Simulation summary

r²SCAN+rVV10//rev-vdW-DF2 predicts that the reaction cyclo[CH(O)CHCH2CH2CHCH]* → cyclo[CH(O)CHCHCH2CHCH]* + H* on Rh(100) (remark: the same calculation in rev-vdW-DF2 missed its lab check) has an activation barrier from the adsorbed reactant of 0.18 eV.

rev-vdW-DF2 gives the reaction CH3CH2OH* → CH3CHOH* + H* on Ru(0001) precovered with 2.9 tmm per nm² (1.02 nm² cell, tmm: trimethylenemethane) (remark: this method missed its lab check on clean surfaces' barriers) an activation barrier from the adsorbed reactant of 1.31 eV, a reverse activation barrier from the separately adsorbed products of 0.84 eV and an energy of the transition state relative to the gas-phase reactant of 1.00 eV.

optB88-vdW//rev-vdW-DF2 gives the reaction CH3C(CH)(O)O* → CH3C(C)(O)O* + H* on Ir(100) (remark: the same calculation in rev-vdW-DF2 missed its lab check) an activation barrier from the adsorbed reactant of 0.83 eV.